Formula; Symmetry; System; Theory; Remark; Transverse orbital magnetoresistance Δρ/ρ (averaged over three axes, with field times mean free path at 100 T nm) [%]; Transverse orbital magnetoresistance Δρ/ρ (averaged over three axes, with field times mean free path at 1000 T nm) [%]; Longitudinal orbital magnetoresistance Δρ/ρ (averaged over three axes, with field times mean free path at 100 T nm) [%]; Longitudinal orbital magnetoresistance Δρ/ρ (averaged over three axes, with field times mean free path at 1000 T nm) [%]
fluorite-type LuH2; Fm-3m, no. 225; structure optimized with r2SCAN; HSE06 + Boltzmann transport with a constant mean free path; not checked against measurements; 0.056; 4.8; 0.056; 4.7
α-Ta5Si3; -; structure optimized with r2SCAN; PBEsol + Boltzmann transport with a constant mean free path; not checked against measurements; 3.7; 66; 2.0; 27
SrPd2As2; I4/mmm, no. 139; structure optimized with r2SCAN; PBEsol + Boltzmann transport with a constant mean free path; not checked against measurements; 0.65; 20; 0.22; 8.3
Hf2Ag; I4/mmm, no. 139; structure optimized with r2SCAN; LAK + Boltzmann transport with a constant mean free path; not checked against measurements; 0.41; 20; 0.41; 16
HfOs2; P63/mmc; r2SCAN structure; r²SCAN with spin–orbit coupling + Boltzmann transport with a constant mean free path; not checked against measurements; 1.7; 48; 0.64; 16
HfNi2Si2; I4/mmm; r2SCAN structure; HSE06 + Boltzmann transport with a constant mean free path; not checked against measurements; 0.70; 23; 0.31; 15
LiNi2Si; Fm-3m; r2SCAN structure; PBEsol + Boltzmann transport with a constant mean free path; not checked against measurements; 0.84; 19; 0.12; 3.4
Li2Ta3N5; C2/m; r2SCAN structure, axes b < c < a; r²SCAN with spin–orbit coupling + Boltzmann transport with a constant mean free path; not checked against measurements; 1.9; 50; 0.56; 12
Rh3Ga5; P-1, no. 2; structure optimized with r2SCAN, axes chosen so that c > b > a; HSE06 + Boltzmann transport with a constant mean free path; not checked against measurements; 2.3; 69; 0.74; 15
Y2Ni12As7; P-6, no. 174; structure optimized with r2SCAN; HSE06 + Boltzmann transport with a constant mean free path; not checked against measurements; 1.6; 57; 0.76; 17
LuNiAl2; Cmcm, no. 63; r²SCAN meta-GGA geometry, axes labelled b, c, a from longest to shortest; PBEsol + Boltzmann transport with a constant mean free path; not checked against measurements; 1.0; 25; 0.43; 9.4
TiRuP; P-62m, no. 189; structure optimized with r2SCAN; r²SCAN with spin–orbit coupling + Boltzmann transport with a constant mean free path; not checked against measurements; 2.3; 54; 0.99; 23